Simulation summary

Q: What does r²SCAN+rVV10 give for CdI2-type SiS2?
A: The mean electron effective mass is 0.39 electron masses.

Q: What does r²SCAN+U give for RbK2CrO4 (space group Fmm2)?
A: The mean electron effective mass is 6.20 electron masses.

Task: estimate the r2SCAN result for Y3SbO3 (space group C2/m).
Answer: mean electron effective mass 3.00 electron masses

Q: What does r2SCAN give for Ca4Hf4O11 (space group Pm)?
A: The mean electron effective mass is 0.85 electron masses.

Task: estimate the r2SCAN result for Sc2CHF (space group P3m1).
Answer: mean electron effective mass 1.00 electron masses

Q: What does r2SCAN give for CaCoB14 (space group Imma)?
A: The mean electron effective mass is 0.61 electron masses.

Q: What does r2SCAN give for Bi2MgRuO6 (space group P21/c)?
A: The mean electron effective mass is 6.40 electron masses.

Task: estimate the r²SCAN+rVV10 result for NaCd2InTe4 (space group I-42m).
Answer: mean electron effective mass 0.15 electron masses